DFT results

- tetragonal MnAl in P4/mmm: OFR2 density of states within about 0.2 eV of the Fermi energy 0.499 states/eV per atom, average vF 4.943 10⁵ m/s, spin polarization near EF -36.66 %, largest single-site spin moment (m_max) 2.468 μB [measured: MnAl (τ, P4/mmm): ordered moment = 1.94 μB (for Mn)]
- monoclinic TaSn2S4Se2 in C2/m: rev-vdW-DF2 cell volume per atom 23.4 Å³/atom
- rhombohedral Nb2Mn3Co in R-3m: SCAN calculated E_gap 0.00 eV
- hexagonal FeCoPt in P6_3/mmc, at 4.5 GPa: DFT-LDA magnetic moment 1.59 μB/atom
- CoPt3 in P4/nmm: SevenNet-0 (machine-learned potential) formation energy 0.02 eV per atom
- rhombohedral VCo2Si3 in R3m, +1% [0001] uniaxial strain: r2SCAN meta-GGA cell volume per atom 12.9 Å³/atom
- tetragonal Co3Rh5 in P4/mmm, with the lattice vectors of Co3Pd5: DFT (PBEsol) density of states within about 0.2 eV of the Fermi energy 1.645 states/eV per atom, spin polarization near EF -1.14 %, largest single-site spin moment (m_max) 1.678 μB
- triclinic C14H8Hg2I4S6 in P-1, (001) biaxial strain, ε = +1.5%: r²SCAN+D3(BJ) (remark: doubtful) me* 2.32 m_e
- CoPt6Fe5 in Cmmm, at 10 GPa: OFR2 magnetic moment 1.54 μB/atom
- Cu2GaAlO4 in P-3m1, +1.6% biaxial strain in the (0001) plane: optB88-vdW (remark: doubtful) directionally averaged hole effective mass (harmonic mean) 3.989 m_e
- MgBeZn4S6 in Cm: revTPSS (remark: doubtful: it includes the strain energy of another functional's geometry) formation energy -0.90 eV per atom
- Sc3HfCo4 in Pmmm, +1.5% biaxial strain in the (001) plane, other dimensions held: BEEF-vdW density of states within about 0.2 eV of the Fermi energy 0.419 states/eV per atom, spin polarization near EF 48.38 %, largest single-site spin moment (m_max) 0.676 μB
- trigonal YScCu2O4 in P-3m1, (0001) biaxial strain, ε = -1.2%: r2SCAN meta-GGA elastic strain energy 2.998 meV/atom, average in-plane stress (tensile positive) -2.592 GPa
- orthorhombic NbW3Mo in Fmm2, +2% [010] uniaxial strain: r2SCAN meta-GGA (remark: doubtful) elastic strain energy 5.800 meV/atom
- orthorhombic Zn2PN3 in Cmc2_1, +2.4% [100] uniaxial strain: PET-OMAD-S (machine-learned potential) elastic strain energy 4.667 meV/atom, uniaxial stress (tension positive) 5.905 GPa
- tetragonal Cs2MoBr5I in I4mm: DFT-LDA density of states within about 0.2 eV of the Fermi energy 0.697 states/eV per atom, spin polarization near EF 100 %, largest single-site spin moment (m_max) 1.611 μB
- orthorhombic CdSnSeTe in Amm2: HSE06 hybrid DFT calculated E_gap 0.00 eV
- orthorhombic V3WCo2Ge3 in Amm2: HISS cell volume per atom 13.0 Å³/atom
- C11b NbSi2, [100]–[001] shear strain: +6.75%: r2SCAN meta-GGA average distance from each atom to its closest neighbor 2.610 angstrom, shortest Nb nearest-neighbour distance 2.653 angstrom, largest Nb–ligand distance in the first coordination shell 2.732 angstrom
- LaMn2Si2N in Cmmm, +0.5% uniaxial strain along [100]: MACE-MPA-0 (machine-learned potential) cell volume per atom 14.4 Å³/atom
- Ag2Ge3 in P63/mmc: MS-PBEl cell volume per atom 19.7 Å³/atom
- BTe in Fmm2: rev-vdW-DF2 (remark: doubtful) directionally averaged hole effective mass (harmonic mean) 0.281 m_e
- tetragonal Cs2RbNbOF5 in I4mm: r2SCAN meta-GGA density of states within about 0.2 eV of the Fermi energy 0.552 states/eV per atom
- AgCu7 in P-6m2, at 6 GPa: vdW-DF density of states within about 0.2 eV of the Fermi energy 0.289 states/eV per atom